| formula | functional | result |
|---|---|---|
| AlHCl* dissociation to AlH* + Cl* on the (110) face of Al-terminated D0₂₃ (ZrAl3-type) ZrAl3 | rev-vdW-DF2 | Al–Cl distance in the transition state, breaking bond 3.10 Å; TS imaginary mode frequency with a frozen slab (absolute value) 72 cm⁻¹; net Bader charge of the adsorbate at the transition state -0.88 e; zero-point energy correction to the forward activation energy -0.04 eV |
| splitting of chemisorbed Al(C2H5)2Cl into adsorbed Al(C2H5)2 and a chlorine adatom on Al-terminated NiAl(100) | rev-vdW-DF2 | Al–Cl distance in the transition state, breaking bond 3.10 Å; TS imaginary mode frequency with a frozen slab (absolute value) 88 cm⁻¹; zero-point energy correction to the forward activation energy -0.01 eV |